{"formula": "interstitial O near the amorphous-SiO₂-on-amorphous-InGaZnO₄ interface (model 2)", "case": "0.4 Å into the amorphous SiO2 from interface 2, bonded to 2 O at charge +2, bonded to 1 Si + 2 Zn at charge -2", "xc": "HSE06", "remark": "one site in one model; this method missed its lab check", "effective correlation energy U for defect charge q = +1 [eV]": 0.03}
{"formula": "oxygen vacancy near the interface of silicon (001) with HfSiO₄", "case": "7.4 Å into the amorphous HfSiO4 from interface 2, the lower (001) face of Si against HfSiO4, at a site bonded to 1 Hf + 1 Si", "xc": "TASK", "remark": "one site in one model; not converged with the cell's size; a lower structure may be missing; the same calculation in HSE06 missed its lab check", "effective correlation energy U for defect charge q = +1 [eV]": -0.45}